First-principles data

We ran HSE on Mg2Ba2Sb2O (P63/mmc, hexagonal) and found that its calculated largest spacing between adjacent energy levels near the Fermi level is 1.385 eV and its calculated E_LUMO − E_HOMO is 1.385 eV. When Y2BiCu3O6 (yttrium bismuth copper oxide) (C2/m, monoclinic) is calculated with SevenNet-0+D3(BJ) (machine-learned potential), the ΔEf is -1.9 eV per atom. When a Nb-on-Hf substitution (NbHf) (site 2 of 2) in Hf4GaSnN2 (hafnium gallium tin nitride) (P-6m2, hexagonal) (substitution level 1/16) is calculated with HSE, the substitutional energy is 0.8 eV. We ran r²SCAN on a Pt-on-Cr substitution (PtCr) in cubic chromium(III) nitride (substitution level 1/16) (remark: not the ground state) and found that its substitutional energy is 4.1 eV. When LuZnSn2 intermetallic (P4/nmm, tetragonal) is calculated with SevenNet-0 (machine-learned potential), the mean atomic volume is 23 Å³/atom. We ran HSE on the (110) surface of Y2PtIn (P4/mmm) (10.0 Å film) (remark: doubtful: it includes the strain energy of another functional's geometry) and found that its surface energy γ is 1.0 J m⁻². When a neutral In interstitial (In_i) in Sr9In3O2 (strontium indium oxide) (P-3m1, trigonal) (supercell of 28 atoms) is calculated with HSE12, the DOS within ~0.4 eV of EF is 0.630 states/eV per atom. We ran BEEF-vdW on the (110) surface of CrRuIrGa intermetallic (F-43m, cubic) (8.4-Å-thick slab) (remark: not the ground state) and found that its DOS within ~0.2 eV of EF is 0.864 states/eV per atom, its spin polarization near the Fermi level is 45.92 % and its largest atomic spin magnetic moment is 2.352 Bohr magnetons. We ran DFT-LDA on a B-on-Si substitution (BSi) in cesium silicofluoride (Cs2SiF6) (Fm-3m, cubic) (substitution level 1/4) and found that its net spin magnetization integrated over the cell is 1 Bohr magnetons and its largest atomic spin magnetic moment is 0.174 Bohr magnetons. When a neutral vacancy on the Ag sublattice (VAg) (10-fold site) in Ag5Ge2O6 (P-31m, trigonal) (supercell of 39 atoms) is calculated with SG4, the DOS within ~0.4 eV of EF is 0.126 states/eV per atom. We ran vdW-DF-C09 on Sb substituting for Se in Ag3TeSe3Br (R3m) (1 in 12) and found that its net spin magnetization integrated over the cell is 1 Bohr magnetons and its largest atomic spin magnetic moment is 0.512 Bohr magnetons. We ran GGA-PBEsol on ZrTa4C3 (zirconium tantalum carbide) (P63/mmc, hexagonal) and found that its ΔEf is -0.6 eV per atom. When Hg substituting for Au in Mg5AuZn2 (I4/mcm) (25% Hg) is calculated with rVV10, the DOS within ~0.4 eV of EF is 0.331 states/eV per atom. We ran r²SCAN on Mg3ZnIn2 (P4/mmm) and found that its a-axis lattice constant is 3.148 angstrom and its length of lattice vector c is 12.67 angstrom. We ran GGA-PBEsol on SmNi2Sb2 (P4/nmm) (remark: not the ground state) and found that its calculated bandgap energy is 0.0 eV. When the (101) surface of Rh3Si (I4/mcm) (10.8 Å film) is calculated with DFT-LDA, the DOS within ~0.2 eV of EF is 0.983 states/eV per atom. When the (001) surface of V4Rh4Co (I4/mmm) (7.3 Å film) is calculated with HSE, the vacuum work function is 4.4 eV. We ran GGA-PBEsol on a Cu-on-Hg substitution (CuHg) (site 1 of 3) in Ag4Hg3Sn2Se9 (silver mercury tin selenide) (P1, triclinic) (substitution level 1/6) and found that its substitutional energy is 0.2 eV. When a neutral vacancy on the S sublattice (VS) (site 7 of 7) in MoNb3S7Se (R3m, rhombohedral) (supercell of 36 atoms) is calculated with r2SCAN+rVV10, the average outward breathing displacement of the defect's nearest neighbours is 0.192 angstrom and the max. displacement of host atoms is 0.527 angstrom. We ran r²SCAN on neutral antisite Ge on the Mg sublattice (GeMg) in Y2MgGeO6 (R-3, rhombohedral) (supercell of 40 atoms) and found that its calculated largest spacing between adjacent energy levels near the Fermi level is 3.026 eV and its calculated E_LUMO − E_HOMO is 3.026 eV. When MgO8Cl2 (P21/c, monoclinic) is calculated with GGA-PBEsol, the calculated largest spacing between adjacent energy levels near the Fermi level is 5.566 eV and the calculated E_LUMO − E_HOMO is 5.566 eV. When a B-on-C substitution (B_C) in VTi2CN2 (I4mm, tetragonal) (substitution level 1/5) is calculated with PBEsol+U, the DOS within ~0.4 eV of EF is 0.465 states/eV per atom. We ran r²SCAN on a neutral vacancy on the Au sublattice (VAu) in AuCu intermetallic (Pmma, orthorhombic) (supercell of 32 atoms) and found that its average outward breathing displacement of the defect's nearest neighbours is -0.060 angstrom and its max. displacement of host atoms is 0.090 angstrom. When the (100) surface of V8Au intermetallic (I4/mmm, tetragonal) (8.9-Å-thick slab) is calculated with r²SCAN (remark: doubtful), the average nearest-neighbour interatomic distance is 2.562 angstrom, the film thickness (nucleus to nucleus) is 7.561 angstrom and the shortest interatomic distance is 2.524 angstrom. We ran DFT-LDA on the (100) surface of Zr2Co2Al intermetallic (P4/mbm, tetragonal) (13.7-Å-thick slab) (remark: doubtful: it includes the strain energy of another functional's geometry) and found that its surface energy γ is 2.3 J m⁻². When a Cu-on-Ni substitution (CuNi) (5-fold site) in HfTi2Ni2Si3 (hafnium titanium nickel silicide) (Pm, monoclinic) (substitution level 1/8) is calculated with r²SCAN, the a-axis lattice constant is 4.583 angstrom, the b lattice parameter is 3.612 angstrom, the length of lattice vector c is 7.040 angstrom, the mean dopant–neighbour distance over the 5 closest atoms is 2.455 angstrom and the relative change in mean atomic volume is 0.363 %. When the (0001) surface of MnNiSe3 (manganese nickel selenide) (R-3, rhombohedral) (10.5-Å-thick slab) is calculated with PET-OMat-S (machine-learned potential), the surface energy γ is 0.0 J m⁻². We ran r²SCAN on Ga4Al2P3Sb3 (P3m1) and found that its a-axis lattice constant is 4.105 angstrom and its length of lattice vector c is 20.18 angstrom. We ran r2SCAN-L on Mg5AgSn4 (P4/mmm) and found that its DOS within ~0.2 eV of EF is 0.395 states/eV per atom. We ran r²SCAN on the (11-20) surface of Zr2Pd3NiAl2 intermetallic (P3m1, trigonal) (4.2-Å-thick slab) and found that its DOS within ~0.2 eV of EF is 0.759 states/eV per atom. We ran GGA-PBEsol on the (11-20) surface of Ba2AuP (barium gold phosphide) (R-3m, rhombohedral) (4.6-Å-thick slab) and found that its E_vac − E_VBM is 3.2 eV. When a Hf-on-Ti substitution (HfTi) (12-fold site) in Ti6MnP2 (titanium manganese phosphide) (P31m, trigonal) (substitution level 1/18) is calculated with PET-OMAD-S (machine-learned potential), the substitutional energy is 0.6 eV.